Calculated properties

crystal; symmetry; system; method; remark; result
hexagonal Au5Ag; No. 189; (10-10) facet, 12.9 Å film; HSE06; doubtful; electronic DOS in a window of about ±0.2 eV centered on the Fermi energy 0.212 states/eV per atom
tetragonal Sr4SnP; No. 123; (101) facet, 8.7 Å film; PBEsol; -; electronic DOS in a window of about ±0.2 eV centered on the Fermi energy 0.583 states/eV per atom
tetragonal Fe5Pt4; No. 139; -; PET-OMat-S (machine-learned potential); -; "modulus of rigidity (Hill average) 146.0 GPa; modulus of elasticity (Hill average) 386.8 GPa; elastic tensor component C11 568.5 GPa; elastic tensor component C12 247.6 GPa; elastic tensor component C13 295.5 GPa; elastic tensor component C33 486.7 GPa"
trigonal TiMoSTe3; No. 156; Ta_Ti, 1 in 4; r²SCAN50; doubtful; "calculated widest DOS gap near the Fermi level E_F 0.279 eV; calculated energy of the lowest unoccupied state relative to the highest occupied state 0.000 eV; total spin magnetic moment of the cell 0.500 μB; maximum local spin moment 1.705 μB"
orthorhombic Cu2GeSe2Te; No. 44; -; r2SCAN; -; heat of formation -0.24 eV per atom
tetragonal MgTi; No. 129; (101) facet, 8.2 Å film; HSE06; -; calculated band gap E_g 0.00 eV
rhombohedral HfZr2MoC4; No. 160; -; HSE03; -; electronic DOS in a window of about ±0.4 eV centered on the Fermi energy 0.189 states/eV per atom
tetragonal Mg2ZnS2Se; No. 107; -; PBEsol; -; "lattice parameter a 3.705 Å; c lattice constant 15.58 Å; ρ 3.992 g/cm³; average nearest-neighbor distance ⟨d_NN⟩ 2.518 Å; mean Zn–neighbor distance (6 nearest neighbors) 2.597 Å"